We ran r2SCAN+rVV10//rev-vdW-DF2 on the surface step Al(CH3)2Cl(ads) → Al(CH3)Cl(ads) + CH3(ads) on Al/Sc-terminated Al3Sc(111) with a preadsorbed Cp coverage of 3.0 nm⁻² (2.03 nm² surface supercell) (remark: the same calculation in rev-vdW-DF2 missed its lab check on clean surfaces' barriers; the surface itself rearranges; may include a further rebuilding of the surface; any barrier to entering the layer is left out) and found that its energy of the transition state relative to the gas-phase reactant is -0.09 eV.

When the splitting of surface-bound NiCl2 into surface-bound NiCl and Cl on the Al/Ni-terminated (110) face of NiAl already carrying 12.8 adsorbed aluminum atoms per square nanometer (0.94 nm² surface supercell) is calculated with r2SCAN+rVV10//rev-vdW-DF2 (remark: the same calculation in rev-vdW-DF2 missed its lab check on clean surfaces' barriers), the energy of the transition state relative to the gas-phase reactant is -3.67 eV and the energy of the transition state less that on the clean surface, both relative to the gas is -1.11 eV.

When the reaction Ti(CH3)Cl3* → Ti(CH2)Cl3* + H* on Al-terminated γ-TiAl(110) precovered with 6.6 C2H5 per nm² (1.37 nm² surface supercell) is calculated with rev-vdW-DF2 (remark: this method missed its lab check on clean surfaces' barriers; the surface itself rearranges; the layer rearranges into a higher form than its reference, and a lower one may exist; may include a further rebuilding of the surface), the energy of the transition state relative to the gas-phase reactant is 2.28 eV.

When H2O* scission to OH* + H* on Si-terminated PtSi (011) (axis convention b < a < c) precovered by 7.6 O nm⁻² (1.58 nm² surface supercell) is calculated with rev-vdW-DF2 (remark: this method missed its lab check on clean surfaces' barriers; the layer has a lower arrangement that the search missed; the surface itself rearranges; counts from the reactant's rearranged layer; may include a further rebuilding of the surface; any barrier to entering the layer is left out), the energy of the transition state relative to the gas-phase reactant is -0.33 eV.

We ran RPBE//rev-vdW-DF2 on WO2Cl2(ads) → WOCl2(ads) + O(ads) on tetragonal WSi2(112) (Si termination, Si precoverage 14.5 nm⁻²) (1.24 nm² surface supercell) (remark: the saddle has no imaginary mode on a rigid slab; the search may have missed a lower arrangement of the layer; the saddle is mainly another motion than the bond's breaking) and found that its energy of the transition state relative to the gas-phase reactant is -0.12 eV and its energy of the transition state less that on the clean surface, both relative to the gas is 0.16 eV.

When H abstraction from HCOOH* forming COOH* and H* on Mo(110) functionalized with 2.3 acac per nm² (1.75 nm² cell, acac: acetylacetonate) is calculated with r2SCAN+rVV10//rev-vdW-DF2 (remark: the same calculation in rev-vdW-DF2 missed its lab check on clean surfaces' barriers; the layer has a lower arrangement that the search missed; any barrier to entering the layer is left out; the saddle is mainly another motion than the bond's breaking), the energy of the transition state relative to the gas-phase reactant is -1.21 eV.

We ran RPBE//rev-vdW-DF2 on H loss from RuH2(PF3)4* to give RuH(PF3)4* and H* on the Al-terminated (100) facet of RuAl already carrying 14.9 Al adatoms per nm² (1.61 nm² surface supercell) (remark: the layer is metastable) and found that its energy of the transition state relative to the gas-phase reactant is 0.69 eV.

When H loss from Ni(CH2CHCH2)2* to give Ni(CH2CHCH2)(CH2CCH2)* and H* on the Si-terminated (111) facet of NiSi2 already carrying 7.8 Cl adatoms per nm² (1.15 nm² surface supercell) is calculated with r2SCAN+rVV10//rev-vdW-DF2 (remark: the same calculation in rev-vdW-DF2 missed its lab check on clean surfaces' barriers; the surface itself rearranges; the layer rearranges into a higher form than its reference, and a lower one may exist), the energy of the transition state relative to the gas-phase reactant is 1.91 eV.

When the reaction CH2CHCHCH2* → CH2CHCCH2* + H* on Rh(211) precovered with 5.6 O per nm² (1.07 nm² cell) is calculated with optB88-vdW//rev-vdW-DF2 (remark: the same calculation in rev-vdW-DF2 missed its lab check on clean surfaces' barriers; the layer rearranges into a higher form than its reference, and a lower one may exist; the search may have missed a lower arrangement of the layer; any barrier to entering the layer is left out), the energy of the transition state relative to the gas-phase reactant is -0.89 eV.

We ran RPBE//rev-vdW-DF2 on the reaction Sc(MeCp)3* → Sc(cyclo[C(CH2)CHCHCHCH])(MeCp)2* + H* on Sc/Si-terminated ScSi(010) (axes c < a < b) and found that its energy of the transition state relative to the gas-phase reactant is 1.00 eV.

When the reaction TaCl5* → TaCl4* + Cl* on Si-terminated TaSi2(10-12) precovered with 17.7 Ta per nm² (1.53 nm² cell) is calculated with rev-vdW-DF2 (remark: this method missed its lab check on clean surfaces' barriers; the layer has a lower arrangement that the search missed; the surface itself rearranges), the energy of the transition state relative to the gas-phase reactant is -5.93 eV and the energy of the transition state less that on the clean surface, both relative to the gas is -4.40 eV.

We ran r2SCAN+rVV10//rev-vdW-DF2 on the dissociation of adsorbed HCHO into adsorbed HCO and H on CH2CHCH2-precovered Ru(0001) (2.9 CH2CHCH2 per nm²) (1.02 nm² surface supercell) (remark: the same calculation in rev-vdW-DF2 missed its lab check on clean surfaces' barriers; any barrier to entering the layer is left out) and found that its energy of the transition state relative to the gas-phase reactant is -1.60 eV.

When the reaction SiH2I2* → SiH2I* + I* on Si-terminated C54-TiSi2(111) precovered with 10.3 CH3 per nm² (1.36 nm² cell) is calculated with optB88-vdW//rev-vdW-DF2 (remark: the same calculation in rev-vdW-DF2 missed its lab check on clean surfaces' barriers; the layer has a lower arrangement that the search missed; the surface itself rearranges; counts from the reactant's rearranged layer; may include a further rebuilding of the surface; the barrier may be too low, as DFT didn't follow the whole path), the energy of the transition state relative to the gas-phase reactant is 1.14 eV.

We ran RPBE//rev-vdW-DF2 on the step H2O2* → OOH* + H* on hfac-precovered Ir(111) (1.9 hfac/nm²) (1.61 nm² cell, hfac: hexafluoroacetylacetonate) (remark: the barrier may be far too high, as the path may not begin at the reactant's lowest pose; any barrier to entering the layer is left out; only an estimate, as no saddle converged; a reactant or product has no intact minimum; further bonds break past the saddle) and found that its energy of the transition state relative to the gas-phase reactant is 0.81 eV.

When H loss from SiH3N(CH3)2* to give SiH2N(CH3)2* and H* on the Si-terminated (110) facet of Mo3Si already carrying 16.3 O adatoms per nm² (1.35 nm² surface supercell) is calculated with r2SCAN+rVV10//rev-vdW-DF2 (remark: the same calculation in rev-vdW-DF2 missed its lab check on clean surfaces' barriers; the surface itself rearranges; counts from the reactant's rearranged layer; the top may be too high, as its layer is in a higher form than the reactant's; the search may have missed a lower arrangement of the layer; may include a further rebuilding of the surface; any barrier to entering the layer is left out), the energy of the transition state relative to the gas-phase reactant is -1.04 eV.

We ran optB88-vdW//rev-vdW-DF2 on the reaction Co(acac)3* → Co(CH3C(O)CHC(CH2)O)(acac)2* + H* on Si-terminated CoSi2(111) precovered with 5.4 Cl per nm² (1.49 nm² cell, acac: acetylacetonate) (remark: the same calculation in rev-vdW-DF2 missed its lab check on clean surfaces' barriers; any barrier to entering the layer is left out) and found that its energy of the transition state relative to the gas-phase reactant is -0.42 eV.